formula; case; theory; remark; result
amorphous mixed oxide of indium, gallium and zinc in the atomic proportions 2:3:1; "Ga atom (bonded to 5 O; 3.62 Å from the defect) (the higher in shift of 2 such) at an O vacancy (charge 0; the missing O was bonded to 1 In and 2 Ga; nearest metals In at 1.3 Å, Ga at 1.8 Å, Ga at 2.4 Å, In at 3.3 Å and Zn at 3.5 Å)"; r2SCAN; "not checked against measurements; a learned potential made the glass; with the core hole its sign may differ"; "Ga 1s BE shift (initial state only) vs. mean Ga BE of the defect-free film -0.04 eV; change in the atom's initial-state Ga 1s binding energy on introducing the defect 0.06 eV"
the reaction WF6* → WF5* + F* on Si-terminated tetragonal WSi2(112) precovered with 6.4 Cl per nm²; 1.24 nm² cell; harmonic transition-state theory on r2SCAN+rVV10//rev-vdW-DF2; "the same calculation in rev-vdW-DF2 missed its lab check on clean surfaces' barriers; the surface itself rearranges; the layer has a lower arrangement that the search missed; may include a further rebuilding of the surface; may be too fast, as any rise to the separated fragments isn't counted"; "200 °C forward rate constant, log10(k/s⁻¹) 7.0; 300 °C forward rate constant, log10(k/s⁻¹) 7.9; 400 °C forward rate constant, log10(k/s⁻¹) 8.5"